{"compound": "monoclinic Cd3MgS3Se", "space_group": "Cm", "method": "PBEsol", "bulk modulus B0 [GPa]": 57}
{"compound": "SrMgBiH", "space_group": "P4/nmm", "method": "HSE06", "bulk modulus B0 [GPa]": 35}
{"compound": "cubic francium sodium thallium fluoride Fr2NaTlF6", "space_group": "Fm-3m", "method": "PBEsol", "bulk modulus B0 [GPa]": 36}
{"compound": "orthorhombic Co3HfIn3Zn3Zr2", "space_group": "Imm2", "method": "PET-OMat-S (machine-learned potential)", "bulk modulus B0 [GPa]": 121}
{"compound": "ZrGaAl2", "space_group": "I4/mmm", "method": "MACE-MPA-0 (machine-learned potential)", "bulk modulus B0 [GPa]": 96}
{"compound": "rhombohedral magnesium titanium carbide MgTi2C", "space_group": "R3m", "method": "PET-OMat-S (machine-learned potential)", "bulk modulus B0 [GPa]": 90}
{"compound": "orthorhombic Hg3S2Se", "space_group": "Pmn2_1", "method": "PET-OMAD-S (machine-learned potential)", "bulk modulus B0 [GPa]": 54}
{"compound": "hexagonal Rh-Ni compound Rh3Ni", "space_group": "P-6m2", "method": "PET-OMat-S (machine-learned potential)", "remark": "not the ground state", "bulk modulus B0 [GPa]": 223}
{"compound": "rhombohedral Ca3F2N2Sr", "space_group": "R-3m", "method": "PET-MAD-S 1.6 (machine-learned potential)", "bulk modulus B0 [GPa]": 68}
{"compound": "tetragonal BiGa4P2Sb", "space_group": "P-4m2", "method": "PBEsol", "bulk modulus B0 [GPa]": 61}
{"compound": "Na2ScAsS4", "space_group": "P2/m", "method": "MACE-MPA-0 (machine-learned potential)", "bulk modulus B0 [GPa]": 47}
{"compound": "Ge3S5Se", "space_group": "Cm", "method": "rVV10", "bulk modulus B0 [GPa]": 40}